reaction Rh(CH2CHCHCH2)(Cp)* → Rh(cyclo[CCHCHCHCH])(CH2CHCHCH2)* + H* on Rh(211) precovered with 11.2 H per nm², periodic surface cell of 1.78 square nanometres
functional: rev-vdW-DF2
remark: this method missed its lab check on clean surfaces' barriers
E<sub>a</sub> from the adsorbed reactant: 0.52 eV
transition-state energy relative to the gas-phase reactant: -2.32 eV

the reaction Mo((CH3)3CN)2Cl2* → Mo((CH3)3CN)Cl2* + (CH3)3CN* on Mo(110) precovered with 2.3 (CH3)3CN per nm², 1.75 nm² cell
functional: optB88-vdW//rev-vdW-DF2
remark: the same calculation in rev-vdW-DF2 missed its lab check on clean surfaces' barriers; it may split as it lands; the barrier may be too high, as the path starts above the reactants' lowest state
E<sub>a</sub> from the adsorbed reactant: 1.66 eV

the reaction Ru(dmpd)2* → Ru(CH3C(CH)CHC(CH2)CH3)(dmpd)* + H* on Ru(0001) precovered with 3.8 NH per nm², 1.59 nm² cell, dmpd: 2,4-dimethylpentadienyl
functional: rev-vdW-DF2
remark: this method missed its lab check on clean surfaces' barriers
E<sub>a</sub> from the adsorbed reactant: 0.17 eV
coverage-induced shift of the transition-state energy from its clean-surface value, both relative to the gas phase: 0.67 eV

the reaction Ir(CH2CHCHCH2)(Cp)* → Ir(CH2CHCHCH2)* + (Cp)* on Ir(211)
functional: optB88-vdW//rev-vdW-DF2
remark: the same calculation in rev-vdW-DF2 missed its lab check; DFT didn't follow the whole path
E<sub>a</sub> from the adsorbed reactant: 0.02 eV
transition-state energy relative to the gas-phase reactant: -4.27 eV